DFT results

With MACE-MPA-0 (machine-learned potential), we obtain for TlLiCa₃O₄ (Cm) a compression modulus of 35 GPa.
With HISS+SOC, we obtain for InZn (Fd3̄m) (remark: doubtful) an average v_F of 15.40 10⁵ m/s.